According to HSE06 (relaxed in HSE06), H interstitial in amorphous InGaZnO4 (cooling rate 270 K/ps) (realization no. 8 of the 168-atom cell, electron chemical potential at the CBM, atomic reference ½H2) (remark: a learned potential made the glass; not checked against measurements) has an E_f at the most stable site (q = +1) of -0.91 eV and a formation energy at the most stable site in charge state -1 (hydride only at charge -1) of 0.69 eV.